shorted MIM structure with ruthenium-terminated RuAl(001) plates and a (001)-oriented P4mm PbTiO₃ insulator, 17 cation planes thick, ending in TiO2, CsCl-type RuAl strained to fit the film, abrupt single-domain model, at the interface that the polarization points toward | r2SCAN+rVV10 (remark: not checked against measurements; the electrode is strained by up to 8.0%) | density of atomic contacts across the interface between film-side O and electrode-side Ru: 13.3 per nm² | d_min(O_film–Ru_electrode): 2.12 Å | average length of interfacial contacts between O atoms of the film and Ru atoms of the electrode: 2.12 Å | density of atomic contacts across the interface between film-side Ti and electrode-side Ru: 26.6 per nm² | d_min(Ti_film–Ru_electrode): 2.69 Å | average length of interfacial contacts between Ti atoms of the film and Ru atoms of the electrode: 2.69 Å
a shorted capacitor of tetragonal (P4mm) PbZr0.5Ti0.5O3 (001) between RuO2-ended SrRuO3(001) electrodes, 17 cation planes thick, ending in PbO, ordered alloy, cubic perovskite SrRuO3 strained to fit the film, abrupt single-domain model, at the interface that the polarization points toward | r2SCAN+rVV10 (remark: not checked against measurements) | density of atomic contacts across the interface between film-side O and electrode-side Ru: 6.3 per nm² | d_min(O_film–Ru_electrode): 2.03 Å | average length of interfacial contacts between O atoms of the film and Ru atoms of the electrode: 2.08 Å | density of atomic contacts across the interface between film-side Pb and electrode-side O: 25.2 per nm² | d_min(Pb_film–O_electrode): 2.52 Å | average length of interfacial contacts between Pb atoms of the film and O atoms of the electrode: 2.52 Å
a shorted capacitor of polar (Pca21) Hf0.5Zr0.5O2 (111) between Ru(0001) electrodes, 6 cation planes thick, ordered alloy, hcp Ru strained to fit the film, abrupt single-domain model, polarization counted from cubic fluorite, with W in place of all the outermost cations and 1 O added for each outermost cation at its top interface, polarized toward the top interface, at the interface that the polarization points away from | r2SCAN+rVV10 (remark: not checked against measurements; the film became distorted at an interface) | density of atomic contacts across the interface between film-side O and electrode-side Ru: 11.0 per nm² | d_min(O_film–Ru_electrode): 1.99 Å | average length of interfacial contacts between O atoms of the film and Ru atoms of the electrode: 2.19 Å | density of atomic contacts across the interface between film-side Zr and electrode-side Ru: 17.7 per nm² | d_min(Zr_film–Ru_electrode): 2.92 Å | average length of interfacial contacts between Zr atoms of the film and Ru atoms of the electrode: 3.42 Å
short-circuited SrRuO₃/BaTiO₃/SrRuO₃ (001) capacitor with a tetragonal P4mm film and RuO₂-terminated electrodes, 9 cation planes thick, ending in BaO, cubic perovskite SrRuO3 strained to fit the film, abrupt single-domain model, polarity named as it started, at the interface that the polarization points away from | r2SCAN+rVV10 (remark: not checked against measurements; the film lost most of its polarization as it relaxed) | density of atomic contacts across the interface between film-side O and electrode-side Ru: 6.4 per nm² | d_min(O_film–Ru_electrode): 2.01 Å | average length of interfacial contacts between O atoms of the film and Ru atoms of the electrode: 2.01 Å | density of atomic contacts across the interface between film-side Ba and electrode-side O: 25.4 per nm² | d_min(Ba_film–O_electrode): 2.85 Å | average length of interfacial contacts between Ba atoms of the film and O atoms of the electrode: 2.85 Å
short-circuited SrRuO₃/PbTiO₃/SrRuO₃ (001) capacitor with a tetragonal P4mm film and RuO₂-terminated electrodes, 21 cation planes thick, ending in PbO, cubic perovskite SrRuO3 strained to fit the film, abrupt single-domain model, at the interface that the polarization points toward | r2SCAN+rVV10 (remark: not checked against measurements) | density of atomic contacts across the interface between film-side O and electrode-side Ru: 6.6 per nm² | d_min(O_film–Ru_electrode): 2.11 Å | average length of interfacial contacts between O atoms of the film and Ru atoms of the electrode: 2.11 Å | density of atomic contacts across the interface between film-side Pb and electrode-side O: 26.6 per nm² | d_min(Pb_film–O_electrode): 2.54 Å | average length of interfacial contacts between Pb atoms of the film and O atoms of the electrode: 2.54 Å
ferroelectric t-PbZr₀.₅Ti₀.₅O₃(001) (space group P4mm) between O-terminated RuO₂(101) electrodes in short circuit, 11 cation planes thick, ending in PbO, ordered alloy, rutile RuO2 strained to fit the film, single domain, at the interface that the polarization points away from | r2SCAN+rVV10 (remark: not checked against measurements; the electrode is strained by up to 5.5%; an interface reacted; the film reconstructed here) | density of atomic contacts across the interface between film-side O and electrode-side Ru: 6.3 per nm² | d_min(O_film–Ru_electrode): 1.84 Å | average length of interfacial contacts between O atoms of the film and Ru atoms of the electrode: 2.04 Å | density of atomic contacts across the interface between film-side Pb and electrode-side O: 4.2 per nm² | d_min(Pb_film–O_electrode): 2.43 Å | average length of interfacial contacts between Pb atoms of the film and O atoms of the electrode: 2.47 Å
shorted MIM structure with ruthenium-terminated RuAl(001) plates and a (001)-oriented P4mm BaTiO₃ insulator, 17 cation planes thick, ending in BaO, CsCl-type RuAl strained to fit the film, abrupt single-domain model, at the interface that the polarization points away from | r2SCAN+rVV10 (remark: not checked against measurements; the electrode is strained by up to 5.9%) | density of atomic contacts across the interface between film-side O and electrode-side Ru: 6.4 per nm² | d_min(O_film–Ru_electrode): 2.05 Å | average length of interfacial contacts between O atoms of the film and Ru atoms of the electrode: 2.05 Å | density of atomic contacts across the interface between film-side Ba and electrode-side Ru: 31.8 per nm² | d_min(Ba_film–Ru_electrode): 2.72 Å | average length of interfacial contacts between Ba atoms of the film and Ru atoms of the electrode: 3.48 Å
short-circuited SrRuO₃/KNbO₃/SrRuO₃ (001) capacitor with a tetragonal P4mm film and RuO₂-terminated electrodes, 17 cation planes thick, ending in KO, cubic perovskite SrRuO3 strained to fit the film, abrupt single-domain model, at the interface that the polarization points toward | r2SCAN+rVV10 (remark: not checked against measurements) | density of atomic contacts across the interface between film-side O and electrode-side Ru: 6.3 per nm² | d_min(O_film–Ru_electrode): 1.97 Å | average length of interfacial contacts between O atoms of the film and Ru atoms of the electrode: 1.97 Å | density of atomic contacts across the interface between film-side K and electrode-side O: 25.4 per nm² | d_min(K_film–O_electrode): 2.81 Å | average length of interfacial contacts between K atoms of the film and O atoms of the electrode: 2.81 Å